Simulation summary

A Ni atom occupying a Zn lattice site in cubic zinc(II) sulfide (Δμi = 0 for all elements, relative to the elemental phases) was studied in rev-vdW-DF2 with HSE06 band edges (remark: not checked against measurements), where its formation energy with Fermi level in mid gap equals 1.78 eV and its most stable charge with Fermi level in mid gap equals 0.00 e.